DFT results

With r2SCAN, we obtain for Tm2NiSn6 [Cmmm] a DOS at EF with SOC of 0.32 per eV per atom.
With r²SCAN+rVV10, we obtain for Cs2SnAs [Pbcm] a DOS at EF with SOC of 0.11 per eV per atom.
With r2SCAN, we obtain for HfZrZn2 [Fm-3m] a DOS at EF with SOC of 0.18 per eV per atom and an atomisation energy per atom including spin-orbit effects of 3.92 eV/atom.
Calculations on La6Mg23Sb [Fm-3m] with r2SCAN yield a DOS at EF with SOC of 0.62 per eV per atom.
With r2SCAN, we obtain for BaGa2Sn3 [P6/mmm] a DOS at EF with SOC of 0.42 per eV per atom.
Calculations on AuGe2Te4 [P-42m] with r²SCAN+rVV10 yield a DOS at EF with SOC of 0.48 per eV per atom.
Calculations on Ca8CdTl2 [C2/m] with r2SCAN yield a DOS at EF with SOC of 0.39 per eV per atom.
With r2SCAN, we obtain for Na4AuPu3S8 [C2/m] a DOS at EF with SOC of 0.47 per eV per atom.
Calculations on Y4RuAu [C2/c] with r2SCAN yield a DOS at EF with SOC of 0.86 per eV per atom.
Calculations on PtAu3 [R-3m] with r2SCAN yield a DOS at EF with SOC of 0.39 per eV per atom.
Calculations on Fe3PdPt6 [P2_1/m] with r2SCAN yield a DOS at EF with SOC of 0.67 per eV per atom.
With r2SCAN, we obtain for TiRhIrIn [F-43m] a DOS at EF with SOC of 0.54 per eV per atom.